Computed values

Task: estimate the DFT-PBE result for InGaAl₃N₅ (R3m) (biaxially strained by +2% in the (0001) plane, cell otherwise fixed).
Answer: CBM effective mass 0.19 m_0

Q: What does PET-MAD-S 1.6 (machine-learned potential) give for ordered Ta₀.₅Nb₀.₅P (P6̄m2)?
A: The B0 is 170 GPa.

Task: estimate the SevenNet-0 (machine-learned potential) result for Sc₃Al₂InN₆ (C2/m) (under biaxial strain of +1.5% in the (001) plane).
Answer: average volume per atom 11.1 Å3/atom

Task: estimate the PBE+U result for V4CdO8 (C2/m).
Answer: magnetic moment per atom 0.15 μB/atom

Q: What does r²SCAN+rVV10 give for La₂CrNiO₆ (R3̄)?
A: The calculated energy band gap is 0.00 eV.

Task: estimate the PBE+D3(BJ) result for In₂GaTe₂S₂ (Pm) (+3% uniaxial strain parallel to [100]).
Answer: D(E) averaged from about 0.4 eV below to about 0.4 eV above EF 0.267 states/eV per atom, strain-induced change in total energy 2.663 meV per atom and uniaxial stress (tension positive) 1.047 GPa

Q: What does rev-vdW-DF2 give for InGaSe2 (R3m) (+3% uniaxial strain along [1-100])?
A: The strain-induced change in total energy is 4.494 meV per atom and the uniaxial stress (tension positive) is 1.776 GPa.

Q: What does PBE+U give for GdYNi₁₀ (Pmmm)?
A: The enthalpy of formation is -0.31 eV atom⁻¹.

Q: What does DFT-r2SCAN give for HfTiVN3 (P-3m1) (P-3m1 order with 0% unlike pairs)?
A: The enthalpy of formation is -1.68 eV atom⁻¹.

Q: What does CHGNet 0.3.0 (machine-learned potential) give for ε-Bi₂O₃ (under biaxial strain of -0.5% in the (100) plane) (remark: doubtful: it relaxed to a cell whose proportions differ from the given one's by over 8%)?
A: The strain-induced change in total energy is 0.245 meV per atom and the half-trace of the in-plane stress tensor (compression negative) is -0.421 GPa.

Q: What does DFT-PBEsol give for GaAlNSb (R3m)?
A: The enthalpy of formation is 0.03 eV atom⁻¹.

Q: What does optB88-vdW give for ordered RuGe₀.₂₅Si₀.₇₅ (R3) (under biaxial strain of +3.6% in the (112̄0) plane)?
A: The strain-induced change in total energy is 36.32 meV per atom and the half-trace of the in-plane stress tensor (compression negative) is 11.01 GPa.

Task: estimate the PBE+U result for BaPbTi₂O₆ (P4/mmm).
Answer: calculated smallest direct gap 2.444 eV

Task: estimate the DFT-PBEsol result for Sr₂CaTi₃O₉ (P4/mmm) (at p = 1.5 GPa).
Answer: cell length a 3.869 Å, lattice parameter c 11.60 Å, volumetric mass density 4.808 g/cc, average nearest-neighbor distance ⟨dNN⟩ 2.088 Å, minimum first-shell distance around Sr 2.736 Å and distance from Sr to its farthest first-shell neighbor 2.758 Å

Q: What does RPBE give for CsScBr₂Cl (P4/mmm) (under biaxial strain of +0.75% in the (110) plane)?
A: The average volume per atom is 34.1 Å3/atom.

Task: estimate the DFT-PBEsol result for a sheet of Sc2PCl2I (-1.5% biaxial strain in its plane).
Answer: average nearest-neighbor distance ⟨dNN⟩ 2.567 Å, geometric thickness (center to center of the outermost atoms) 8.788 Å, minimum first-shell distance around Cl 2.504 Å and distance from Cl to its farthest first-shell neighbor 2.509 Å